[WC] HfTiNi2W2 intermetallic (space group #44) (remark: doubtful: it includes the strain energy of another functional's geometry): energy of mixing from HfTiNi4 and HfTiW4 in the F-43m structure = 147.8 meV/atom